monoclinic ZrTi$_2$VC$_4$ (C2/m, monoclinic)
functional: PET-MAD-S 1.6 (machine-learned potential)
remark: without LO-TO splitting
highest phonon wavenumber at q = 0 (without LO–TO splitting): 731 cm⁻¹

monoclinic NiPd$_5$ (C2/m, monoclinic)
functional: MACE-MPA-0 (machine-learned potential)
remark: without LO-TO splitting
highest phonon wavenumber at q = 0 (without LO–TO splitting): 219 cm⁻¹